| Crystal | Symmetry | Theory | Result |
|---|---|---|---|
| orthorhombic Ti2TaSn | Cmcm | r2SCAN | NN Ti–Ta separation 2.76 Å; NN Ti–Sn separation 2.81 Å |
| orthorhombic Y2AgGe3 | Fmmm | r2SCAN | smallest germanium–germanium separation d_min 2.43 Å; NN Ag–Ge separation 2.45 Å; NN Y–Ge separation 3.12 Å |
| monoclinic La5Co2Cu5 | C2/m | r2SCAN | NN Co–Cu separation 2.45 Å; smallest copper–copper separation d_min 2.61 Å; NN La–Co separation 2.80 Å |
| TlHgCrF6 | P312 | r²SCAN+U | NN Cr–F separation 1.92 Å; NN Hg–F separation 2.32 Å; NN Tl–F separation 2.78 Å |
| orthorhombic SrZnGa2 | Pnma | r2SCAN | smallest gallium–gallium separation d_min 2.45 Å; NN Zn–Ga separation 2.57 Å; NN Sr–Ga separation 3.25 Å |
| tetragonal Hf2RhSi2 | P4/mbm | r2SCAN | smallest silicon–silicon separation d_min 2.40 Å; NN Rh–Si separation 2.43 Å; NN Hf–Si separation 2.69 Å |
| monoclinic RbCaPu2Cl8 | P2/m | r²SCAN+rVV10 | NN Ca–Cl separation 2.70 Å; NN Pu–Cl separation 2.76 Å; NN Rb–Cl separation 3.13 Å |
| tetragonal Ta2NbIn | P4/mmm | r2SCAN | NN Ta–In separation 2.90 Å; NN Ta–Nb separation 2.90 Å |